Mg in place of Hf at the 180° domain wall on (010) in polar orthorhombic (Pca21) HfO2, with the tetragonal pattern reversed and the polar layers in register, which is locally Pbca, charge -2, defect at (0, 0, 0) of the non-polar parent's cell, one defect per 53 Å² of wall, wall moving with oxygen crossing the cation plane
functional: PBEsol on r2SCAN+rVV10 geometries
remark: not checked against measurements; uncorrected for its images' field, which can attract the wall
barrier for the wall to step through the defect (easier direction): 0.929 eV
barrier for the wall to step through the defect (harder direction): 0.983 eV
highest overall climb for the wall to pass the defect (easier direction): 0.950 eV
highest overall climb for the wall to pass the defect (harder direction): 0.983 eV